DFT results

Na3CuSb3 (C2/m) / r2SCAN+rVV10 / resistivity times mean free path along worst axis: 75.8 ×10⁻¹⁶ Ω m²
Rb4LiCd3F12 (Im-3m) / r²SCAN / states at the Fermi level: 0.28 per eV per atom